r2SCAN with half a core hole gives an O atom (of a hydroxyl; neighbours Zn at 2.00 Å (which has 4 O), Zn at 2.06 Å (4 O), Zn at 2.11 Å (4 O); H at 0.987 Å; 0.99 Å from the defect) at interstitial H (charge +1; as a hydroxyl; nearest metals Zn at 2.4 Å, Zn at 2.4 Å, Zn at 2.7 Å, In at 2.8 Å and Ga at 2.9 Å) in a-InGaZnO₄ at a low density of 5.24 g/cm³ (remark: such values missed their lab check; a learned potential made the glass; includes a lasting rearrangement of the glass) a shift in the O K-edge absorption threshold with respect to the same atom without the defect of 2.28 eV and a centre-of-gravity shift of the O K-edge absorption spectrum with respect to the same atom in the defect-free cell of 1.59 eV.
r2SCAN with half a core hole predicts that an O atom (neighbours Ga at 1.84 Å (which has 4 O), Ga at 1.90 Å (5 O), In at 2.11 Å (5 O); 2.9 Å from the defect) at an O vacancy (charge +2; the missing O was bonded to 2 Ga and 1 Zn; nearest metals Ga at 1.9 Å, Zn at 2.6 Å, Ga at 2.6 Å, Ga at 3.3 Å and Zn at 3.4 Å) in amorphous oxide with a metal composition of In:Ga:Zn = 1:3:2 (remark: such values missed their lab check; a learned potential made the glass) has a shift in the O K-edge absorption threshold with respect to the same atom without the defect of -0.58 eV and a centre-of-gravity shift of the O K-edge absorption spectrum with respect to the same atom in the defect-free cell of -0.04 eV.
r2SCAN with a full core hole predicts that an O atom (neighbours Ga at 1.89 Å (which has 4 O), Ga at 1.93 Å (4 O), Ga at 1.98 Å (4 O); 2.02 Å from the defect) at an O vacancy (charge +2; the missing O was bonded to 3 Ga; nearest metals Ga at 2.3 Å, Ga at 2.3 Å, Ga at 2.5 Å, Ga at 3.1 Å and Ga at 3.1 Å) in amorphous Ga2O3 (remark: such values missed their lab check; a learned potential made the glass) has a shift in the O K-edge absorption threshold with respect to the same atom without the defect of 0.41 eV and a centre-of-gravity shift of the O K-edge absorption spectrum with respect to the same atom in the defect-free cell of -0.45 eV.
r2SCAN with half a core hole predicts that an O atom (neighbours Ga at 1.83 Å (which has 4 O), Zn at 2.02 Å (4 O), In at 2.09 Å (5 O); 2.58 Å from the defect) at an O vacancy (charge +2; the missing O was bonded to 2 In, 1 Ga and 1 Zn; nearest metals Zn at 2.2 Å, Ga at 2.3 Å, In at 2.5 Å, In at 2.5 Å and Ga at 3.2 Å) in amorphous oxide with a metal composition of In:Ga:Zn = 4:1:1 (remark: such values missed their lab check; a learned potential made the glass; includes a lasting rearrangement of the glass) has a shift in the O K-edge absorption threshold with respect to the same atom without the defect of -0.27 eV and a centre-of-gravity shift of the O K-edge absorption spectrum with respect to the same atom in the defect-free cell of -0.13 eV.
LAK with a full core hole on r2SCAN geometries predicts that an O atom (of a hydroxyl; neighbours Ga at 1.91 Å (which has 5 O), Zn at 1.94 Å (4 O); H at 0.975 Å; 0.97 Å from the defect) at interstitial H (charge +1; as a hydroxyl; nearest metals Zn at 2.3 Å, Ga at 2.4 Å, Ga at 2.9 Å, Zn at 3.0 Å and Ga at 3.1 Å) in amorphous Ga-Zn oxide (Ga:Zn = 2:1) (remark: such values missed their lab check; a learned potential made the glass; includes a lasting rearrangement of the glass) has a shift in the O K-edge absorption threshold with respect to the same atom without the defect of 1.92 eV and a centre-of-gravity shift of the O K-edge absorption spectrum with respect to the same atom in the defect-free cell of 0.79 eV.
r2SCAN with a full core hole gives an O atom (of a hydroxyl; neighbours Zn at 1.94 Å (which has 4 O), Zn at 2.08 Å (4 O), Zn at 2.20 Å (4 O); H at 0.968 Å; 0.97 Å from the defect) at interstitial H (charge +1; as a hydroxyl; nearest metals Zn at 2.3 Å, Zn at 2.4 Å, Zn at 2.4 Å, Zn at 2.6 Å and Ga at 3.6 Å) in amorphous GaZnO_x (Ga/Zn = 1/1) (remark: such values missed their lab check; a learned potential made the glass) a shift in the O K-edge absorption threshold with respect to the same atom without the defect of 1.60 eV and a centre-of-gravity shift of the O K-edge absorption spectrum with respect to the same atom in the defect-free cell of 0.89 eV.
LAK with a full core hole on r2SCAN geometries predicts that an O atom (neighbours Ga at 1.83 Å (which has 4 O), Ga at 1.84 Å (4 O), Zn at 2.13 Å (4 O); 3.5 Å from the defect) at an O vacancy (charge +2; the missing O was bonded to 1 Ga and 2 Zn; nearest metals Ga at 1.9 Å, Zn at 2.6 Å, Zn at 3.0 Å, Ga at 3.0 Å and Zn at 3.6 Å) in amorphous Ga-Zn oxide (Ga:Zn = 1:2) (remark: such values missed their lab check; a learned potential made the glass) has a shift in the O K-edge absorption threshold with respect to the same atom without the defect of -0.58 eV and a centre-of-gravity shift of the O K-edge absorption spectrum with respect to the same atom in the defect-free cell of -0.10 eV.
r2SCAN with a full core hole predicts that an O atom (of a hydroxyl; neighbours Ga at 1.93 Å (which has 4 O), Zn at 2.13 Å (4 O), Zn at 2.19 Å (4 O); H at 0.993 Å; 0.99 Å from the defect) at interstitial H (charge +1; as a hydroxyl; nearest metals Zn at 2.4 Å, Ga at 2.5 Å, Zn at 2.6 Å, Ga at 2.6 Å and Zn at 2.8 Å) in amorphous GaZnO_x (Ga/Zn = 1/5) (remark: such values missed their lab check; a learned potential made the glass) has a shift in the O K-edge absorption threshold with respect to the same atom without the defect of 2.08 eV and a centre-of-gravity shift of the O K-edge absorption spectrum with respect to the same atom in the defect-free cell of 0.76 eV.
r2SCAN with a full core hole gives an O atom (neighbours In at 2.12 Å (which has 5 O), In at 2.18 Å (5 O), In at 2.19 Å (5 O), In at 2.23 Å (6 O); 2.71 Å from the defect) at an O vacancy (charge +2; the missing O was bonded to 2 In, 1 Ga and 1 Zn; nearest metals In at 2.3 Å, In at 2.5 Å, Ga at 2.5 Å, Zn at 2.5 Å and In at 3.3 Å) in amorphous In-Ga-Zn oxide (In:Ga:Zn = 1:2:1) (remark: such values missed their lab check; a learned potential made the glass) a shift in the O K-edge absorption threshold with respect to the same atom without the defect of -0.39 eV and a centre-of-gravity shift of the O K-edge absorption spectrum with respect to the same atom in the defect-free cell of -0.04 eV.
r2SCAN with half a core hole gives an O atom (neighbours Ga at 1.86 Å (which has 4 O), Ga at 1.88 Å (4 O), In at 2.10 Å (6 O); 2.23 Å from the defect) at an O vacancy (charge 0; the missing O was bonded to 3 In and 1 Ga; nearest metals In at 1.7 Å, Ga at 2.1 Å, In at 2.3 Å, In at 2.4 Å and Ga at 3.0 Å) in amorphous In-Ga oxide (In:Ga = 1:2) (remark: such values missed their lab check; a learned potential made the glass) a shift in the O K-edge absorption threshold with respect to the same atom without the defect of -0.54 eV and a centre-of-gravity shift of the O K-edge absorption spectrum with respect to the same atom in the defect-free cell of -0.12 eV.
r2SCAN with a full core hole predicts that an O atom (of a hydroxyl; neighbours Zn at 2.14 Å (which has 5 O), In at 2.17 Å (6 O), In at 2.22 Å (6 O); H at 0.980 Å; 0.98 Å from the defect) at interstitial H (charge +1; as a hydroxyl; nearest metals In at 2.6 Å, In at 2.6 Å, Zn at 2.7 Å, Zn at 2.8 Å and Zn at 3.0 Å) in amorphous InZnO_x (In/Zn = 2/1) (remark: such values missed their lab check; a learned potential made the glass; includes a lasting rearrangement of the glass) has a shift in the O K-edge absorption threshold with respect to the same atom without the defect of 1.96 eV and a centre-of-gravity shift of the O K-edge absorption spectrum with respect to the same atom in the defect-free cell of 0.89 eV.
LAK with a full core hole on r2SCAN geometries gives a hydroxyl's O at interstitial H (charge +1) in amorphous In-Ga-Zn oxide (In:Ga:Zn = 1:4:1) (remark: such values missed their lab check; a learned potential made the glass; some sites include a lasting rearrangement of the glass) a mean shift of the O K-edge absorption onset for the 6 sites coordinated by 1 In and 1 Ga, relative to the same atom in the defect-free structure of 2.02 eV, a mean shift of the O K-edge absorption onset for the 3 sites coordinated by 1 In and 2 Ga, relative to the same atom in the defect-free structure of 1.91 eV, an average defect-induced shift in the absorption onset of the O K edge, same atom with and without the defect, for the 4 absorbing sites bonded to 1 In, 1 Ga and 1 Zn of 2.02 eV, a shift of the intensity-weighted mean energy of the oxygen K-edge absorption from the same atom's defect-free value, averaged across 32 sites of 0.90 eV, an O K-edge absorption centroid shift relative to the same atom without the defect, minimum over 32 sites of 0.24 eV and an O K-edge absorption centroid shift relative to the same atom without the defect, maximum over 32 sites of 1.55 eV.
LAK with a full core hole on r2SCAN geometries predicts that an O atom (of a hydroxyl; neighbours In at 2.18 Å (which has 6 O), In at 2.20 Å (6 O), In at 2.24 Å (6 O); H at 1.022 Å; 1.02 Å from the defect) at interstitial H (charge +1; as a hydroxyl; nearest metals In at 2.4 Å, In at 2.4 Å, In at 2.8 Å, In at 2.9 Å and In at 2.9 Å) in amorphous InGaO_x (In/Ga = 3/1) (remark: such values missed their lab check; a learned potential made the glass) has a shift in the O K-edge absorption threshold with respect to the same atom without the defect of 1.42 eV and a centre-of-gravity shift of the O K-edge absorption spectrum with respect to the same atom in the defect-free cell of 1.55 eV.
r2SCAN with a full core hole gives an O atom (of a hydroxyl; neighbours Ga at 1.87 Å (which has 4 O), In at 2.19 Å (5 O); H at 0.999 Å; 1.0 Å from the defect) at interstitial H (charge +1; as a hydroxyl; nearest metals Ga at 2.4 Å, In at 2.6 Å, Ga at 2.7 Å, Ga at 2.9 Å and Ga at 3.0 Å) in amorphous InGaO_x (In/Ga = 1/5) (remark: such values missed their lab check; a learned potential made the glass) a shift in the O K-edge absorption threshold with respect to the same atom without the defect of 1.20 eV and a centre-of-gravity shift of the O K-edge absorption spectrum with respect to the same atom in the defect-free cell of 0.77 eV.
r2SCAN with half a core hole predicts that an O atom (neighbours Zn at 1.86 Å (which has 4 O), In at 2.03 Å (5 O), In at 2.12 Å (5 O); 2.11 Å from the defect) at an O vacancy (charge +2; the missing O was bonded to 3 In; nearest metals In at 2.1 Å, In at 2.1 Å, In at 2.7 Å, Zn at 3.0 Å and In at 3.8 Å) in amorphous InZnO_x (In/Zn = 5/1) (remark: such values missed their lab check; a learned potential made the glass) has a shift in the O K-edge absorption threshold with respect to the same atom without the defect of -0.10 eV and a centre-of-gravity shift of the O K-edge absorption spectrum with respect to the same atom in the defect-free cell of -0.17 eV.
r2SCAN with a full core hole predicts that an O atom (of a hydroxyl; neighbours Ga at 1.98 Å (which has 4 O), Zn at 2.26 Å (5 O), In at 2.28 Å (6 O); H at 1.016 Å; 1.02 Å from the defect) at interstitial H (charge +1; as a hydroxyl; nearest metals Ga at 2.3 Å, Zn at 2.5 Å, In at 2.7 Å, Ga at 2.7 Å and Zn at 2.8 Å) in amorphous oxide with a metal composition of In:Ga:Zn = 2:1:1 (remark: such values missed their lab check; a learned potential made the glass) has a shift in the O K-edge absorption threshold with respect to the same atom without the defect of 1.69 eV and a centre-of-gravity shift of the O K-edge absorption spectrum with respect to the same atom in the defect-free cell of 1.13 eV.
LAK with a full core hole on r2SCAN geometries gives an O atom (of a hydroxyl; neighbours In at 2.20 Å (which has 6 O), In at 2.20 Å (7 O), In at 2.48 Å (6 O); H at 0.989 Å; 0.99 Å from the defect) at interstitial H (charge +1; as a hydroxyl; nearest metals In at 2.5 Å, In at 2.6 Å, Ga at 2.6 Å, In at 3.0 Å and In at 3.3 Å) in amorphous InGaO_x (In/Ga = 2/1) (remark: such values missed their lab check; a learned potential made the glass) a shift in the O K-edge absorption threshold with respect to the same atom without the defect of 2.05 eV and a centre-of-gravity shift of the O K-edge absorption spectrum with respect to the same atom in the defect-free cell of 0.78 eV.
r2SCAN with a full core hole gives an O atom (neighbours Ga at 1.86 Å (which has 5 O), Zn at 1.89 Å (5 O), Zn at 1.90 Å (4 O); 3.94 Å from the defect) at an O vacancy (charge +2; the missing O was bonded to 3 In and 1 Zn; nearest metals Zn at 2.0 Å, In at 2.2 Å, In at 2.6 Å, Zn at 2.8 Å and In at 3.2 Å) in amorphous In-Ga-Zn oxide (In:Ga:Zn = 2:1:2) (remark: such values missed their lab check; a learned potential made the glass) a shift in the O K-edge absorption threshold with respect to the same atom without the defect of 0.32 eV and a centre-of-gravity shift of the O K-edge absorption spectrum with respect to the same atom in the defect-free cell of 0.48 eV.
r2SCAN with half a core hole predicts that an O atom (neighbours Ga at 1.89 Å (which has 4 O), Zn at 1.96 Å (4 O), Zn at 2.07 Å (4 O), In at 2.38 Å (3 O); 3.18 Å from the defect) at an O vacancy (charge 0; the missing O was bonded to 2 In and 2 Zn; nearest metals In at 1.6 Å, Zn at 1.8 Å, In at 2.3 Å, Zn at 2.5 Å and Zn at 3.4 Å) in amorphous oxide with a metal composition of In:Ga:Zn = 2:1:3 (remark: such values missed their lab check; a learned potential made the glass) has a shift in the O K-edge absorption threshold with respect to the same atom without the defect of -0.31 eV and a centre-of-gravity shift of the O K-edge absorption spectrum with respect to the same atom in the defect-free cell of -0.06 eV.